A neutral Te vacancy (site 3 of 6) in HgZnTe2 (P3m1) (36-atom cell) was studied in PBE, where its average displacement of first-nearest-neighbor atoms away from the defect site equals -0.357 Å and its max. displacement of host atoms equals 0.763 Å.
The (11-20) surface of ordered Mg₀.₂₅Cd₀.₂₅Zn₀.₅S (P3m1, #156) (3.9 Å film) was studied in r2SCAN (remark: doubtful: it includes the strain energy of another functional's geometry), where its E_surf equals 0.4 J m-2.
Within PBE, a neutral barium vacancy (VBa) in Ba₂ZrSnO₆ (I4/m, #87) (30-atom cell, from the pure elements) is found to have an E_form of 8.6 eV.
Sb substituting for Sn (site 2 of 3) in Ir5Sn7 (I4mm) (4.76% Sb) was studied in PBE (remark: doubtful), where its density of electronic states g(E) within roughly 0.4 eV on either side of the Fermi level equals 0.343 states/eV per atom.
Within HSE06, the (010) surface of SnGeSi₄ (Imm2, #44) (8.1 Å film, hydrogen-capped) is found to have a calculated E_g^dir of 1.575 eV.
The (0001) surface of rh-In₂O₃ (4.8 Å film) was studied in MACE-MPA-0 (machine-learned potential), where its E_surf equals 1.1 J m-2.
A neutral gallium antisite on the lanthanum site (GaLa) in LaYAlGaO₆ (R3, #146) (40-atom cell) was studied in HSE06@PBE, where its calculated largest energy gap near the Fermi level equals 4.806 eV and its calculated E_LUMO − E_HOMO equals 4.806 eV.
A nickel-for-lithium substitution (NiLi) in α-LiFeO2-type LiInO₂ (under +1.2% of biaxial strain in the (001) plane, 10% Ni) was studied in PBEsol (remark: doubtful: the moment doesn't fit the electron count, so bands are partly filled on this k-mesh), where its total magnetic moment per cell equals 1.322 μB and its maximum local spin moment equals 1.231 μB.
Within r2SCAN, the (0001) surface of D019 Ti₃Ga (16.1 Å film) is found to have a mean nearest-neighbour distance of 2.783 Å, a film thickness measured between the outermost atomic centers of 13.84 Å and a closest atom–atom distance of 2.772 Å.
The (110) surface of Na4H3F (P4/mmm) (4.8 Å film) was studied in LDA, where its EA equals 1.4 eV.
Within PBE, neutral interstitial carbon (Cᵢ) in ε-Hf₃N₂ (35-atom cell, N-rich) is found to have an E_form of -1.3 eV.
Within r2SCAN, the (010) surface of RuCuBC (Amm2) (3.5 Å film) is found to have a density of electronic states g(E) within roughly 0.2 eV on either side of the Fermi level of 0.724 states/eV per atom.
The (110) surface of Au₃CuIn₂ (P4mm, #99) (10.0 Å film) was studied in PBEsol, where its density of electronic states g(E) within roughly 0.2 eV on either side of the Fermi level equals 0.337 states/eV per atom.
Neutral interstitial oxygen (Oᵢ) in GeSb₂Te₄ (R3m, #160) (28-atom cell) was studied in rev-vdW-DF2, where its calculated E_LUMO − E_HOMO equals 0.189 eV and its calculated largest energy gap near the Fermi level equals 0.201 eV.
The (110) surface of rock-salt MgSe (Fm-3m, #225) (7.8 Å film) was studied in PBE, where its valence band maximum below the vacuum level equals 5.1 eV.
A neutral silicon vacancy (VSi) (site 3 of 5) in Si₅C (C2/m, #12) (24-atom cell) was studied in RPBE, where its density of electronic states g(E) within roughly 0.4 eV on either side of the Fermi level equals 0.212 states/eV per atom.